{"formula": "AsGa", "case": "B_Ga-Cu_Ga associate, charge state 0", "xc": "r²SCAN", "remark": "such values missed their lab check, which had only other elements; the ground state's spin is unsure; one k-point can split like atoms by about 0.3 eV", "mean initial-state Ga 2p binding energy shift of 2 atoms at 5.3 Å from the defect centre, relative to the pristine crystal [eV]": -0.15, "initial-state chemical shift of the gallium 2p binding energy for one atom 5.9 Å from the centre of the defect, referenced to the perfect lattice [eV]": -0.01}